- thermal atomic layer deposition of Mo on Mo(110) from MoCl₄ and Si₂H₆, with MoCl₄ dosed first, doses: 10 Pa for 2 s then 100 Pa for 10 s, with 5 s purges: a mean-field microkinetic model on r2SCAN+rVV10//rev-vdW-DF2 (worse than guessing on published processes) (remark: this model missed its lab check; some by-products' volatility is assumed; self-limited growth, with solid Mo3Si favoured; the outcome rests on a by-product's vapour pressure, which is very unsure) net Mo atom uptake per ALD cycle at 400 °C 5.5 atoms/nm²